Simulation summary

Co-Ag-Cu compound Co₂AgCu₃ [#156]
functional: r2SCAN+rVV10
enthalpy of formation: 0.15 eV atom⁻¹

cesium gold germanide (Cs₃AuGe₄) [#59]
functional: LDA
remark: doubtful: it includes the strain energy of another functional's geometry
enthalpy of formation: -0.29 eV atom⁻¹